Eu3 Ga1 Na3 Sb4 [No. 186]; r2SCAN+rVV10; absolute value of the nuclear quadrupole coupling constant of europium 94.1 MHz; highest zero-field quadrupole resonance frequency of the Eu nuclei 25.9 MHz; Vzz at the Ga nucleus 3.55 ×10²¹ V/m²; η of the EFG at Ga 0.00; absolute value of the nuclear quadrupole coupling constant of gallium 14.7 MHz; highest zero-field quadrupole resonance frequency of the Ga nuclei 7.35 MHz
NaCoMnCl6 [C2/c]; r2SCAN+U; absolute value of the nuclear quadrupole coupling constant of cobalt 78.4 MHz; highest zero-field quadrupole resonance frequency of the Co nuclei 15.8 MHz; Vzz at the Mn nucleus -4.12 ×10²¹ V/m²; η of the EFG at Mn 0.04; absolute value of the nuclear quadrupole coupling constant of manganese 32.9 MHz; highest zero-field quadrupole resonance frequency of the Mn nuclei 9.86 MHz
Co2 Ge2 Lu1 [No. 139]; r2SCAN; absolute value of the nuclear quadrupole coupling constant of cobalt 29.4 MHz; highest zero-field quadrupole resonance frequency of the Co nuclei 6.30 MHz; Vzz at the Ge nucleus 5.91 ×10²¹ V/m²; η of the EFG at Ge 0.00; absolute value of the nuclear quadrupole coupling constant of germanium 28.0 MHz; highest zero-field quadrupole resonance frequency of the Ge nuclei 4.67 MHz
C13H21BrMgO [No. 2]; r2SCAN+rVV10; absolute value of the nuclear quadrupole coupling constant of oxygen 11.4 MHz; highest zero-field quadrupole resonance frequency of the O nuclei 3.14 MHz; Vzz at the Br nucleus -10.1 ×10²¹ V/m²; η of the EFG at Br 0.26; absolute value of the nuclear quadrupole coupling constant of bromine 75.8 MHz; highest zero-field quadrupole resonance frequency of the Br nuclei 38.3 MHz
Ca1 In4 Mg1 Pd2 [No. 38]; r2SCAN; absolute value of the nuclear quadrupole coupling constant of magnesium 6.89 MHz; highest zero-field quadrupole resonance frequency of the Mg nuclei 1.83 MHz
Ir3 Ru1 Sc4 [No. 139]; r2SCAN; absolute value of the nuclear quadrupole coupling constant of ruthenium 7.24 MHz; highest zero-field quadrupole resonance frequency of the Ru nuclei 2.17 MHz
Hf1 Nb1 Sb1 [No. 59]; r2SCAN; absolute value of the nuclear quadrupole coupling constant of niobium 34.4 MHz; highest zero-field quadrupole resonance frequency of the Nb nuclei 5.56 MHz; Vzz at the Sb nucleus 4.29 ×10²¹ V/m²; η of the EFG at Sb 0.47; absolute value of the nuclear quadrupole coupling constant of antimony 56.3 MHz; highest zero-field quadrupole resonance frequency of the Sb nuclei 16.2 MHz
Cl6 K1 Li1 Zr1 [No. 163]; r2SCAN+rVV10; absolute value of the nuclear quadrupole coupling constant of lithium 0.0071 MHz; highest zero-field quadrupole resonance frequency of the Li nuclei 0.0035 MHz; Vzz at the Zr nucleus -0.54 ×10²¹ V/m²; η of the EFG at Zr 0.00; absolute value of the nuclear quadrupole coupling constant of zirconium 2.28 MHz; highest zero-field quadrupole resonance frequency of the Zr nuclei 0.683 MHz
Al1 Ca2 O5 Ti1 [No. 9]; r2SCAN+U; absolute value of the nuclear quadrupole coupling constant of titanium 23.2 MHz; highest zero-field quadrupole resonance frequency of the Ti nuclei 4.81 MHz
Al2 Fe9 La1 [No. 127]; r2SCAN; absolute value of the nuclear quadrupole coupling constant of aluminum 1.43 MHz; highest zero-field quadrupole resonance frequency of the Al nuclei 0.421 MHz
NaInGeSe4 [I-4]; r2SCAN+rVV10; absolute value of the nuclear quadrupole coupling constant of indium 228 MHz; highest zero-field quadrupole resonance frequency of the In nuclei 37.9 MHz; Vzz at the Ge nucleus 1.18 ×10²¹ V/m²; η of the EFG at Ge 0.00; absolute value of the nuclear quadrupole coupling constant of germanium 5.59 MHz; highest zero-field quadrupole resonance frequency of the Ge nuclei 0.931 MHz
Ni9 Sc1 Zn2 [No. 123]; r2SCAN; absolute value of the nuclear quadrupole coupling constant of zinc 0.137 MHz; highest zero-field quadrupole resonance frequency of the Zn nuclei 0.041 MHz
Ca2 Co4 Ga2 La1 [No. 12]; r2SCAN; absolute value of the nuclear quadrupole coupling constant of lanthanum 77.5 MHz; highest zero-field quadrupole resonance frequency of the La nuclei 16.6 MHz; Vzz at the Ga nucleus 9.09 ×10²¹ V/m²; η of the EFG at Ga 0.49; absolute value of the nuclear quadrupole coupling constant of gallium 37.6 MHz; highest zero-field quadrupole resonance frequency of the Ga nuclei 19.5 MHz
PdPt8Al2 [C2/m]; r2SCAN; absolute value of the nuclear quadrupole coupling constant of aluminum 4.67 MHz; highest zero-field quadrupole resonance frequency of the Al nuclei 1.33 MHz
Cs2LiAgSe2 [Ibam]; r2SCAN+rVV10; absolute value of the nuclear quadrupole coupling constant of lithium 0.055 MHz; highest zero-field quadrupole resonance frequency of the Li nuclei 0.029 MHz; Vzz at the Ag nucleus 4.23 ×10²¹ V/m²; η of the EFG at Ag 0.34; Vzz at the Se nucleus 8.41 ×10²¹ V/m²; η of the EFG at Se 0.84
C10H9ClN4OS [P-1]; r2SCAN+rVV10; absolute value of the nuclear quadrupole coupling constant of sulfur 34.7 MHz; highest zero-field quadrupole resonance frequency of the S nuclei 19.1 MHz; Vzz at the Cl nucleus 34.4 ×10²¹ V/m²; η of the EFG at Cl 0.10; absolute value of the nuclear quadrupole coupling constant of chlorine 67.9 MHz; highest zero-field quadrupole resonance frequency of the Cl nuclei 34.0 MHz
Ba2Pd6ZnB [R-3m]; r2SCAN; absolute value of the nuclear quadrupole coupling constant of palladium 127 MHz; highest zero-field quadrupole resonance frequency of the Pd nuclei 37.0 MHz; Vzz at the Zn nucleus -9.27 ×10²¹ V/m²; η of the EFG at Zn 0.00; absolute value of the nuclear quadrupole coupling constant of zinc 27.3 MHz; highest zero-field quadrupole resonance frequency of the Zn nuclei 8.20 MHz
Cu6NbVTe8 [P-42m]; r2SCAN+rVV10; absolute value of the nuclear quadrupole coupling constant of vanadium 0.076 MHz; highest zero-field quadrupole resonance frequency of the V nuclei 0.016 MHz
Al1 H1 Se1 [No. 58]; r2SCAN+rVV10; absolute value of the nuclear quadrupole coupling constant of hydrogen 0.072 MHz; highest zero-field quadrupole resonance frequency of the H nuclei 0.055 MHz; Vzz at the Se nucleus -11.4 ×10²¹ V/m²; η of the EFG at Se 0.12
MoSAt [F-43m]; r2SCAN+rVV10; absolute value of the nuclear quadrupole coupling constant of sulfur 7.44 MHz; highest zero-field quadrupole resonance frequency of the S nuclei 3.72 MHz; Vzz at the At nucleus -47.8 ×10²¹ V/m²; η of the EFG at At 0.00
Rb1 Se6 Zr2 [No. 71]; r2SCAN+rVV10; absolute value of the nuclear quadrupole coupling constant of zirconium 2.98 MHz; highest zero-field quadrupole resonance frequency of the Zr nuclei 0.859 MHz
Ba1 Co1 Ga6 [No. 123]; r2SCAN; absolute value of the nuclear quadrupole coupling constant of cobalt 88.0 MHz; highest zero-field quadrupole resonance frequency of the Co nuclei 18.9 MHz
CsCuCm2S4 [Cmcm]; r2SCAN+rVV10; absolute value of the nuclear quadrupole coupling constant of copper 14.5 MHz; highest zero-field quadrupole resonance frequency of the Cu nuclei 7.41 MHz
Cr1 Ni4 Zr1 [No. 216]; r2SCAN; absolute value of the nuclear quadrupole coupling constant of chromium 1.28 MHz; highest zero-field quadrupole resonance frequency of the Cr nuclei 0.659 MHz; Vzz at the Ni nucleus -1.06 ×10²¹ V/m²; η of the EFG at Ni 0.22; absolute value of the nuclear quadrupole coupling constant of nickel 4.15 MHz; highest zero-field quadrupole resonance frequency of the Ni nuclei 2.09 MHz